We ran binary-encounter-Bethe (BEB) theory on G0W0 levels//ωB97X-D3(BJ) on gaseous In(OAc) (name: (acetato)indium) (remark: not checked against measurements) and found that its electron energy at the peak of the ionization cross section is 84 eV.
We ran binary-encounter-Bethe (BEB) theory on G0W0 levels//ωB97X-D3(BJ) on gaseous AlH3(OMe2) (name: (dimethyl ether)trihydridoaluminium) (remark: not checked against measurements) and found that its electron energy at the peak of the ionization cross section is 70 eV.
We ran binary-encounter-Bethe (BEB) theory on G0W0 levels//ωB97X-D3(BJ) on gaseous SeMe(SH) (name: methyl(sulfanyl)selenium) (remark: not checked against measurements) and found that its electron energy at the peak of the ionization cross section is 61 eV.
When gaseous CHF2CHF (name: 1,2,2-trifluoroethyl radical) is calculated with binary-encounter-Bethe (BEB) theory on G0W0 levels//ωB97X-D3(BJ) (remark: not checked against measurements), the electron energy at the peak of the ionization cross section is 106 eV.
We ran binary-encounter-Bethe (BEB) theory on G0W0 levels//ωB97X-D3(BJ) on gaseous GaMe(AsH3) (name: (arsine)(methyl)gallium) (remark: not checked against measurements) and found that its electron energy at the peak of the ionization cross section is 62 eV.
When gaseous Ga(iPr) (name: isopropylgallium) is calculated with binary-encounter-Bethe (BEB) theory on G0W0 levels//ωB97X-D3(BJ) (remark: not checked against measurements), the electron energy at the peak of the ionization cross section is 68 eV.
When gaseous AlCl(NH2) (name: amidochloroaluminium) is calculated with binary-encounter-Bethe (BEB) theory on G0W0 levels//ωB97X-D3(BJ) (remark: not checked against measurements), the electron energy at the peak of the ionization cross section is 64 eV.
We ran binary-encounter-Bethe (BEB) theory on G0W0 levels//ωB97X-D3(BJ) on gaseous Si(OMe)2(OiPr) (name: isopropoxodimethoxosilicon) (remark: not checked against measurements) and found that its electron energy at the peak of the ionization cross section is 78 eV.
We ran binary-encounter-Bethe (BEB) theory on G0W0 levels//ωB97X-D3(BJ) on gaseous GeMe(NH2)2 (name: diamido(methyl)germanium) (remark: not checked against measurements) and found that its electron energy at the peak of the ionization cross section is 69 eV.
We ran binary-encounter-Bethe (BEB) theory on G0W0 levels//ωB97X-D3(BJ) on gaseous AsH2(SMe) (name: (methanethiolato)arsine) (remark: not checked against measurements) and found that its electron energy at the peak of the ionization cross section is 61 eV.
When gaseous InMe2(NMe2) (name: (dimethylamido)dimethylindium) is calculated with binary-encounter-Bethe (BEB) theory on G0W0 levels//ωB97X-D3(BJ) (remark: not checked against measurements), the electron energy at the peak of the ionization cross section is 72 eV.
We ran binary-encounter-Bethe (BEB) theory on G0W0 levels//ωB97X-D3(BJ) on gaseous GeMe3(Me-amd) (name: (N,N'-dimethylacetamidinato)trimethylgermane) (remark: not checked against measurements) and found that its electron energy at the peak of the ionization cross section is 71 eV.
When gaseous TeOCl (name: chlorooxotellurium) is calculated with binary-encounter-Bethe (BEB) theory on G0W0 levels//ωB97X-D3(BJ) (remark: not checked against measurements), the electron energy at the peak of the ionization cross section is 70 eV.